According to r²SCAN on r²SCAN+rVV10 geometries, a surface Ru atom (bonded to 3 H and 9 Ru, and to C of the adsorbate; 0.7 Å above the adsorbate-free surface's top heavy atom) beside intact adsorbed 1,3-dimethylimidazol-2-ylidene on H/Ru(0001) (1 ML, fcc hollow) (adsorbate coverage of 0.99 per nm²) (remark: at best metastable, as a reacted form is lower) has a Bader charge of Ru (ground state) of 0.35 e and a Bader charge of Ru (with the core hole, counting its charge) of 0.02 e.